At the r2SCAN ΔSCF level, sodium at the aluminum position in alpha-Al2O3 in R-3c (charge -2, atom: O with 3 Al at 1.77 to 1.87 Å and 1 Na at 2.04 Å, 2.0 Å from the defect) (remark: such values missed their lab check) shows a ΔBE(O 1s) vs. defect-free bulk of -1.75 eV, an initial-state component of the oxygen 1s XPS chemical shift, referenced to the defect-free host of -1.97 eV and a ΔEB(O 1s) due to final-state effects (vs. the pristine host) of 0.22 eV.
At the HSE06 ΔSCF on r2SCAN geometries level, an O atom (neighbours Ga at 1.82 Å (which has 4 O), Ga at 1.87 Å (4 O), Zn at 1.93 Å (4 O); 3.18 Å from the defect) at an O vacancy holding two H (charge 0; as two H on metals; the missing O was bonded to 3 Ga; nearest metals Ga at 1.6 Å, Ga at 2.0 Å, Ga at 2.1 Å, Ga at 3.5 Å and Ga at 3.5 Å) in amorphous gallium zinc oxide with an atomic Ga:Zn ratio of 5:1 (remark: not checked against measurements; a learned potential made the glass) shows an O 1s core-level shift (CLS) from the mean O binding energy in the pristine film of 0.58 eV.
At the HSE06 ΔSCF on r2SCAN+rVV10 geometries level, an O atom (in ClMoO2; bonded to Mo; one of 2 alike) of the adsorbed product of the step Si-H* + MoO2Cl2 → Si-MoO2Cl* + HCl on H-covered Si(100)-p(2×1) with all dimers doubly occupied (one H per dimer Si) (coverage = 0.85/nm2) (remark: not checked against measurements; the product may have lower forms; less sure, as electrons probably drifted into a level that the hole pulls down) shows an O 1s core-electron binding energy shift (ΔCEBE) relative to O bound to Mo in an isolated MoO2Cl2 molecule of -3.22 eV.
According to LAK ΔSCF on r2SCAN geometries, an O atom (neighbours Ga at 1.87 Å (which has 3 O), In at 2.06 Å (5 O), In at 2.15 Å (6 O); 3.54 Å from the defect) at an O vacancy holding one H (charge -1; as H on metal; the missing O was bonded to 2 In, 1 Ga and 1 Zn; nearest metals Ga at 1.9 Å, Zn at 1.9 Å, In at 2.1 Å, In at 2.3 Å and In at 3.7 Å) in amorphous InGaZnO_x (In/Ga/Zn molar ratio 3/1/2) (remark: not checked against measurements; a learned potential made the glass; metals trap two of the electrons, and in HSE06 such forms are almost never as stable as charge +1; without the cell's charged background, about 0.2 eV higher per unit of positive charge) has an O 1s core-level shift (CLS) from the mean O binding energy in the pristine film of -0.14 eV.
At the r2SCAN ΔSCF on HSE06 geometries level, an O atom (bonded to 3 Hf at 2.17 to 2.24 Å and 1 La at 2.50 Å; 0.8 Å into the amorphous HfO2 from the interface) in a stack of amorphous La2O3 on amorphous HfO2 (remark: atoms' shifts narrowly missed their lab check; one small model of the interface; includes this model's interface dipole) shows an O 1s binding energy shift relative to the average inside the amorphous La2O3 of 1.27 eV.
According to HSE06 ΔSCF, an O atom (bonded to 2 Si at 1.63 to 1.66 Å with an angle of 133°; 1.2 Å into the Si from the interface) in a stack of SiO2 on Si(001) (model 4) (remark: atoms' shifts narrowly missed their lab check; one small model of the interface; includes this model's interface dipole) has an O 1s binding energy shift relative to the average inside the amorphous SiO2 of -1.28 eV.
According to HSE06 ΔSCF on r2SCAN+rVV10 geometries, an O atom (in C2H8NOSi; bonded to H and Si; accepting an H bond from O, donating an H bond to O) of the adsorbed product of the step O-SiH(NMe2)2* + H2O → O-SiH(NMe2)(OH)* + HNMe2 (earlier: SiH(NMe2)3 binds at O-H and loses NMe2 as HNMe2) on α-cristobalite SiO2(101) with 4.9 Q³ silanols/nm² (coverage = 0.61/nm2) (remark: not checked against measurements; the product may have lower forms) has a XPS chemical shift of O 1s vs. O bonded to 2 H in H2O(g) of -1.56 eV.
At the RPBE ΔSCF on r2SCAN+rVV10 geometries level, an O atom (bonded to Ru, and to 2 Rh of the surface; one of 2 alike) of intact adsorbed RuO4 on uncovered (111) face of rhodium (coverage = 1.01/nm2) (remark: not checked against measurements; partly dissociated, with a bond stretched by over 18%; at best metastable, as a reacted form is lower) shows an O 1s binding energy shift relative to O bonded to Ru in gas-phase RuO4 (work function of the adsorbate-free surface added) of -4.49 eV.
According to HSE06 ΔSCF on r2SCAN+rVV10 geometries, an O atom (in C4H10AlO; bonded to C and Al; accepting 3 H bonds from N) of the adsorbed product of the step N-H* + AlMe2(OiPr) → N-AlMe(OiPr)* + CH4 on (0001) surface of β-Si3N4 with NH2 and NH coverages of 6.0 and 6.0 nm⁻² (coverage = 0.67/nm2) (remark: not checked against measurements; the product may have lower forms) has an O 1s core-electron binding energy shift (ΔCEBE) from O bonded to both C and Al in an isolated (CH3)2AlOCH(CH3)2 molecule of -2.05 eV.
According to r2SCAN ΔSCF on HSE06 geometries, an O atom (bonded to 1 Si at 1.62 Å and 1 Zr at 2.06 Å with an angle of 120°; 2.5 Å from the defect's centre; 0.5 Å into the amorphous SiO2 from the interface) at an O vacancy (charge 0; 1.8 Å into the orthorhombic Hf0.5Zr0.5O2 from the interface) in a stack of orthorhombic Hf0.5Zr0.5O2(100) on amorphous SiO2 (remark: atoms' shifts narrowly missed their lab check; one small model of the interface; the alloy is an ordered stand-in; includes this model's interface dipole) has a core-level O 1s binding-energy shift (relative to the mean line inside the orthorhombic Hf0.5Zr0.5O2 without the defect) of -0.49 eV.
At the LAK ΔSCF on r2SCAN geometries level, an O atom (neighbours In at 2.03 Å (which has 6 O), In at 2.04 Å (5 O), In at 2.07 Å (5 O); 2.66 Å from the defect) at interstitial H (charge -1; as H on metal; nearest metals In at 1.8 Å, In at 2.1 Å, Zn at 2.9 Å, In at 3.4 Å and In at 3.5 Å) in reduced-density amorphous InGaZnO4 (ρ = 5.53 g cm⁻³) (remark: not checked against measurements; a learned potential made the glass; usually not the lowest form at this charge; without the cell's charged background, about 0.2 eV higher per unit of positive charge) shows an O 1s core-level shift (CLS) from the mean O binding energy in the pristine film of -0.97 eV.
According to PBEsol ΔSCF on r2SCAN+rVV10 geometries, an O atom (bonded to 3 W of the surface) of reacted MoOCl4 (split into Cl2Mo (on W), O (on W) and 2 × Cl (on W)) on uncovered (110) face of tungsten (coverage = 0.88/nm2) (remark: not checked against measurements; other products may be lower) has an O 1s binding energy shift relative to O bonded to Mo in gas-phase MoOCl4 (work function of the adsorbate-free surface added) of -3.40 eV.